crystal & symmetry & functional & minimum optical mode frequency at Γ from a machine-learning force field (MLFF, imaginary modes negative) [1/cm] & MLIP highest zone-center phonon frequency without the non-analytical correction [1/cm] & lowest cell-doubling zone-boundary phonon frequency (MLIP, imaginary modes shown as negative) [1/cm] & imaginary soft-mode frequency from an ML potential (most negative value, 0 if none) [1/cm] & upper limit of the phonon spectrum predicted by an ML potential [1/cm] & MLIP-predicted mean phonon wavenumber [1/cm] \\
\hline
LaYScAlO6 & P42 & a learned potential, harmonic, on a structure that the potential relaxed and DFT didn't & 64 & 728 & 58 & 0 & 758 & 367 \\